| Formula | Space group | Theory | Formation energy [eV per atom] |
|---|---|---|---|
| Pd$_{3}$CoSi$_{8}$ | Pmmm | PBE | -0.24 |